crystal, case, functional, remark, result
amorphous Ta2O5 with 4.7 OH per nm², "reaction [C5H7O2]* + MoCl5 → Cl* + [C5H7O2]MoCl4* at a full inhibitor layer of acetylacetone (enol) (bound by Hacac + OH* → C5H7O2* + H2O; 3.1 per nm²), 1.27 nm² cell", HSE06-D3(BJ)//r2SCAN+rVV10, not checked against measurements; in the adsorbed product the ligand only bridges to the surface; one patch of a glass that a learned potential made; the slab has a lower form, ΔE_rxn (separated reactants → adsorbed products) -0.65 eV
clean Mo(110) surface, "reaction MoO2Cl2 → MoO2Cl* + Cl* at a full inhibitor layer of N,N-dimethylaniline (bound by PhNMe2 → C8H10N* + ½ H2; 2.0 per nm²), 1.54 nm² supercell", rev-vdW-DF2//r2SCAN+rVV10, not checked against measurements, ΔE_rxn (separated reactants → adsorbed products) -1.75 eV
the reaction RuO2* → RuO* + O* on Ru(10-11), -, RPBE//rev-vdW-DF2, this method puts whole depositions too far uphill, ΔE_rxn (species adsorbed separately) -0.18 eV
FSG dielectric (SiOF) with [F] = 7 at.% (Si36F8O68), "reaction Si-F + HBr → Si-Br + HF of one molecule with one Si-F bond, on average for 3 bonds taken as representative", r2SCAN on r2SCAN+rVV10 geometries, the same calculation in r2SCAN+rVV10 missed its lab check on reaction energies; the glass is a bond-switching model, "reaction energy (relative to the gas-phase molecule and pristine glass, by-product in the gas phase, negative if exothermic) 0.96 eV"
the reaction CH3NH* → CH2NH* + H* on Mo/N-terminated β-Mo2N(001), -, optB88-vdW//rev-vdW-DF2, not checked against measurements, ΔE_rxn (species adsorbed separately) -0.28 eV
Pt(111) bearing 8.4 terrace F per nm², "etch step *PtF5 + *F → PtF6(g) (the Pt is an adatom, and takes F from the terrace), 1.07 nm² surface cell", r2SCAN+rVV10, not checked against measurements; its electronic state is in doubt; the initial surface has a lower form; the open-shell product is less sure, energy of reaction with the products at infinite separation 2.73 eV
dissociation of adsorbed SiH3OCH3 into SiH2OCH3* and H* on Si-terminated TaSi2(10-12), -, optB88-vdW//rev-vdW-DF2, not checked against measurements; the surface itself rearranges, ΔE_rxn (species adsorbed separately) -0.50 eV
"SiBr2_ad → SiBr_ad + Br_ad on TiSi2(021) (C49 phase, Si termination, axes b > c > a)", -, optB88-vdW//rev-vdW-DF2, not checked against measurements, ΔE_rxn (species adsorbed separately) -0.70 eV
a-SiO2 slab with 4.1 surface OH per nm², "reaction O-H* + Ru(dmbd)(CO)3 → O-Ru(CO)3(dmbd·H)* (Ru(dmbd)(CO)3 = tricarbonyl(2,3-dimethylbutadiene)ruthenium) at a full inhibitor layer of butylphosphonic acid (bound by BuPO3H2 + OH* → PC4H10O3* + H2O; 3.4 per nm²), less one molecule per cell,, 1.45 nm² supercell", HSE06-D3(BJ)//r2SCAN+rVV10, not checked against measurements; one patch of a glass that a learned potential made; the slab has a lower form, ΔE_rxn (separated reactants → adsorbed products) 0.36 eV
a-Al2O3 slab with 7.2 surface OH per nm², "reaction [C6H6N]* + MoOF4 → F* + [C6H6N]MoOF3 at a full inhibitor layer of aniline (bound by aniline + OH* → C6H6N* + H2O; 4.5 per nm²), less one molecule per cell,, 1.11 nm² supercell", optB88-vdW//r2SCAN+rVV10, not checked against measurements; one patch of a glass that a learned potential made; the slab has a lower form, reaction energy between isolated reactants and isolated products -0.09 eV
O transfer from adsorbed CO2 to the Ni/Si-terminated NiSi(010) surface (unit cell with b < a < c) to give CO* and O*, -, RPBE//rev-vdW-DF2, not checked against measurements, ΔE_rxn (species adsorbed separately) -0.66 eV
reaction Mo(Cp)* + H* → Mo* + CpH* on Si-terminated hexagonal MoSi2(10-11), -, r2SCAN+rVV10//rev-vdW-DF2, this method puts whole depositions too far uphill, ΔE_rxn (species adsorbed separately) 2.20 eV
CF3C(O)2CHC(CF3)O* fragmentation step giving CHC(CF3)O* + CF3C(O)O* on an Rh(211) slab, -, RPBE//rev-vdW-DF2, not checked against measurements, ΔE_rxn (species adsorbed separately) -2.10 eV
dissociation of adsorbed Ru(CO)2 into adsorbed Ru(CO) and CO on the Al-terminated RuAl(100) surface, -, RPBE//rev-vdW-DF2, this method puts whole depositions too far uphill, ΔE_rxn (species adsorbed separately) 1.35 eV
"amorphous SiOC (9 at.% C, no H, modeled as Si42C10O64)", "reaction Si-O + NH3 → Si-NH2 + H-O of one molecule with one Si-O bond, on average for 3 bonds taken as representative", r2SCAN+rVV10, this method missed its lab check on reaction energies; the glass is a bond-switching model; at some sites the attacked bond doesn't fully break, "reaction energy ΔE referenced to the isolated molecule and the bare glass, negative if favorable 0.90 eV"
adsorbate-free (111) surface of CoSi2 whose outermost trilayer is Si-Co-Si, "reaction Hf(NMe2)4 → Hf(NMe2)3* + NMe2* (Hf(NMe2)4 = tetrakis(dimethylamido)hafnium), 1.10 nm² supercell", RPBE//r2SCAN+rVV10, not checked against measurements, ΔE_rxn (separated reactants → adsorbed products) 0.14 eV
Ta–ring bond cleavage on Al-terminated Al3Ta(110) (Ta(cyclo[CCHCHCHCH])(CO)4* → Ta(CO)4* + cyclo[CCHCHCHCH]*), -, optB88-vdW//rev-vdW-DF2, this method puts whole depositions too far uphill, ΔE_rxn (species adsorbed separately) 0.07 eV
dissociation of adsorbed Sc(C2H5)Cl2 into adsorbed Sc(C2H4)Cl2 and H on the Al/Sc-terminated Al3Sc(111) surface, -, r2SCAN+rVV10//rev-vdW-DF2, this method puts whole depositions too far uphill, ΔE_rxn (species adsorbed separately) 0.17 eV
reaction Ti(CH3CH(CH3)OH)(CH3CH(CH3)O)2(NH2)* → Ti(CH3CH(CH3)O)2(NH2)* + CH3CH(CH3)OH* on N/Ti-terminated TiN(100), -, r2SCAN+rVV10//rev-vdW-DF2, this method puts whole depositions too far uphill, ΔE_rxn (species adsorbed separately) 0.39 eV
SiH2Cl2(a) → SiHCl2(a) + H(a) on the Cu(111) facet, -, RPBE//rev-vdW-DF2, not checked against measurements, ΔE_rxn (species adsorbed separately) -0.43 eV
decomposition of adsorbed Al(CH3CH(CH3)O)(CH3)2 to adsorbed Al(CH3)2 and CH3CH(CH3)O fragments on the Al-terminated (110) surface of γ-TiAl, -, RPBE//rev-vdW-DF2, this method puts whole depositions too far uphill, ΔE_rxn (species adsorbed separately) 0.41 eV
reaction Pt(cyclo[CCHCHCHCH])(CH3)3* → Pt(CH3)3* + cyclo[CCHCHCHCH]* on Si-terminated PtSi(011) (axes b < a < c), -, RPBE//rev-vdW-DF2, this method puts whole depositions too far uphill, ΔE_rxn (species adsorbed separately) -0.83 eV
reaction Al(CH3CH(CH2)CH3)(EtCp)* → Al(EtCp)* + CH3CH(CH2)CH3* on Al/Ir-terminated IrAl(110), -, r2SCAN+rVV10//rev-vdW-DF2, this method puts whole depositions too far uphill, ΔE_rxn (species adsorbed separately) 0.31 eV
"Si(100)-(2×1) slab fully F-capped at the dimers, one F per dimer atom", "etch step (*Si)2(*SiF)Si• + HF(g) → (*Si)2(*SiF)SiF + H(g) (the dangling bond taking F from HF), 1.18 nm² surface cell", RPBE//r2SCAN+rVV10, not checked against measurements, ΔE (separated reactants → separated products) 0.48 eV